Calculated properties

an interstitial O2 molecule in amorphous InGaZnO4 of low density (5.53 g/cm³), mean over sites beside voids; DD-PBE0 (remark: a learned potential made the glass; not checked against measurements, and a related check on crystals missed); transition level below conduction band (0/-2): 0.79 eV; transition level below conduction band (0/-1): 0.90 eV; transition level below conduction band (-1/-2): 0.68 eV